Simulation summary

crystal & space group & case & method & remark & result \\
\hline
InAl₃As₄ & P4̄3m & Va_In & r2SCAN with HSE06 band edges & further charges may be stable & no. of unpaired e⁻ (charge +1) 0.00; no. of unpaired e⁻ (charge 0) 3 \\
pyrochlore lanthanum zirconium oxide & - & Al_Zr & r2SCAN with HSE06 band edges & - & no. of unpaired e⁻ (charge +3) 0.00; no. of unpaired e⁻ (charge +2) 1; no. of unpaired e⁻ (charge +1) 0.00; no. of unpaired e⁻ (charge -1) 0.00 \\
rocksalt barium monoselenide (110) surface & Fm3̄m & terminated by BaSe over BaSe & r2SCAN+rVV10 & - & out-of-plane displacement of outer barium atoms (positive away from the slab centre) -0.13 Å; out-of-plane displacement of outer selenium atoms (positive away from the slab centre) -0.08 Å \\
lammerite (cupric arsenate) & - & (010)-oriented surface, terminated by 2 O over Cu, from the bulk band edges & HSE & - & ionization potential (IP) 8.19 eV \\